{"formula": "SnCa4GeS6", "sg": "C2/m, no. 12", "xc": "PBEsol", "formation energy [eV/atom]": -1.58}
{"formula": "C12H10P2Te2", "sg": "P1, no. 1", "case": "at p = 4 GPa", "xc": "r²SCAN+D3(BJ)", "calculated band gap [eV]": 0.53}
{"formula": "AuAgPt3", "sg": "P1, no. 1", "xc": "PBEsol", "density of states within about 0.4 eV of the Fermi level [states/eV per atom]": 0.887, "energy relative to the Cm order [meV/atom]": -0.421}
{"formula": "Ag14NiCo", "sg": "Cmmm, no. 65", "xc": "HSE06", "remark": "doubtful: it includes the strain energy of another functional's geometry", "formation energy [eV/atom]": 0.10}